## gas-phase dissociative electron attachment e⁻ + EtCOOH → CH3CHC(O)OH⁻ + H, parent molecule: propionic acid
B2GP-PLYP-D3(BJ)//ωB97X-D3(BJ) results
remark: not checked against measurements
thermochemical threshold at 0 K: 2.41 eV

## the gas-phase dissociative ionization e⁻ + AlCl(NH3) → Al(NH3) + Cl⁺ + 2 e⁻
PBE0-D3(BJ)//ωB97X-D3(BJ) results
remark: not checked against measurements; a structure keeps a stray imaginary mode
thermochemical threshold at 0 K: 18.01 eV

## the gas-phase dissociative electron attachment e⁻ + SiO(OH) → SiO⁻ + OH
CCSD(T)//ωB97X-D3(BJ) results
remark: not checked against measurements
thermochemical threshold at 0 K: 2.47 eV

## gas-phase dissociative electron attachment e⁻ + Pd(acac)2 → Pd(acac) + acac⁻, acac: acetylacetonato
PBE0-D3(BJ)//ωB97X-D3(BJ) results
remark: not checked against measurements
thermochemical threshold at 0 K: 0.75 eV

## gas-phase dissociative electron attachment e⁻ + ZnMe(tBu) → ZnMe + tBu⁻
B2GP-PLYP-D3(BJ)//ωB97X-D3(BJ) results
remark: not checked against measurements
thermochemical threshold at 0 K: 2.68 eV

## gas-phase dissociative electron attachment e⁻ + BMeBr2 → BBr2⁻ + CH3
PBE0-D3(BJ)//ωB97X-D3(BJ) results
remark: not checked against measurements
thermochemical threshold at 0 K: 2.92 eV

## gas-phase dissociative electron attachment e⁻ + Hf(SMe)4 → Hf(SMe)3⁻ + SMe
r²SCAN-D4//ωB97X-D3(BJ) results
remark: not checked against measurements; a ground state's spin is unsure
thermochemical threshold at 0 K: 3.24 eV

## the gas-phase ion-pair formation e⁻ + BH2(NH2) → BH2⁺ + NH2⁻ + e⁻
B2GP-PLYP-D3(BJ)//ωB97X-D3(BJ) results
remark: not checked against measurements
thermochemical threshold at 0 K: 13.53 eV

## dissociative electron attachment to gas-phase GeCl3Br yielding GeCl3⁻ + Br
ωB97M-V//ωB97X-D3(BJ) results
remark: not checked against measurements
thermochemical threshold at 0 K: -0.78 eV

## dissociative electron capture by gaseous CH2Cl2 to give CHCl2 + H⁻
r²SCAN-D4//ωB97X-D3(BJ) results
remark: not checked against measurements
thermochemical threshold at 0 K: 3.12 eV

## gas-phase dissociative ionization e⁻ + MoCl(NCMe) → Mo(NCMe) + Cl⁺ + 2 e⁻, NCMe: acetonitrile
B2GP-PLYP-D3(BJ)//ωB97X-D3(BJ) results
remark: not checked against measurements; a ground state's spin is unsure
thermochemical threshold at 0 K: 17.46 eV

## the gas-phase dissociative ionization e⁻ + CH3C≡CH → C2H⁺ + CH3 + 2 e⁻, parent molecule: propyne
CCSD(T)//ωB97X-D3(BJ) results
thermochemical threshold at 0 K: 16.97 eV

## the gas-phase dissociative ionization e⁻ + CoF2 → CoF⁺ + F + 2 e⁻
PBE0-D3(BJ)//ωB97X-D3(BJ) results
remark: not checked against measurements
thermochemical threshold at 0 K: 13.92 eV

## the gas-phase dissociative ionization e⁻ + WCl5(PMe3) → WCl5⁺ + PMe3 + 2 e⁻
B2GP-PLYP-D3(BJ)//ωB97X-D3(BJ) results
remark: not checked against measurements
thermochemical threshold at 0 K: 10.15 eV

## dissociative electron attachment to gas-phase MnBr(CO) yielding Mn(CO)⁻ + Br
ωB97M-V//ωB97X-D3(BJ) results
remark: not checked against measurements; spin-contaminated
thermochemical threshold at 0 K: 3.11 eV

## gas-phase dissociative ionization e⁻ + GeH2Me → GeHMe⁺ + H + 2 e⁻
r²SCAN-D4//ωB97X-D3(BJ) results
remark: not checked against measurements
thermochemical threshold at 0 K: 10.79 eV

## gas-phase dissociative electron attachment e⁻ + BMe2Et → BMe2 + C2H5⁻
ωB97M-V//ωB97X-D3(BJ) results
remark: not checked against measurements
thermochemical threshold at 0 K: 4.56 eV

## the gas-phase dissociative electron attachment e⁻ + TiClI → TiI⁻ + Cl
r²SCAN-D4//ωB97X-D3(BJ) results
remark: not checked against measurements
thermochemical threshold at 0 K: 3.96 eV

## gas-phase ion-pair formation e⁻ + In(allyl)Me2 → In(allyl)Me⁺ + CH3⁻ + e⁻
CCSD(T)//ωB97X-D3(BJ) results
remark: not checked against measurements
thermochemical threshold at 0 K: 8.51 eV

## gas-phase dissociative electron attachment e⁻ + AlH2(NMe2) → AlH2⁻ + NMe2
PBE0-D3(BJ)//ωB97X-D3(BJ) results
remark: not checked against measurements
thermochemical threshold at 0 K: 2.85 eV

## the gas-phase dissociative ionization e⁻ + InCl2(AsH3) → InCl(AsH3)⁺ + Cl + 2 e⁻
r²SCAN-D4//ωB97X-D3(BJ) results
remark: not checked against measurements
thermochemical threshold at 0 K: 10.47 eV

## the gas-phase dissociative ionization e⁻ + SnH(NH2)2 → SnH(NH2)⁺ + NH2 + 2 e⁻
B2GP-PLYP-D3(BJ)//ωB97X-D3(BJ) results
remark: not checked against measurements
thermochemical threshold at 0 K: 10.00 eV

## the gas-phase dissociative ionization e⁻ + InH(OtBu) → InH⁺ + OtBu + 2 e⁻
ωB97M-V//ωB97X-D3(BJ) results
remark: not checked against measurements
thermochemical threshold at 0 K: 9.92 eV

## dissociative electron capture by gaseous VCl2 to give VCl + Cl⁻
PBE0-D3(BJ)//ωB97X-D3(BJ) results
remark: not checked against measurements
thermochemical threshold at 0 K: 1.19 eV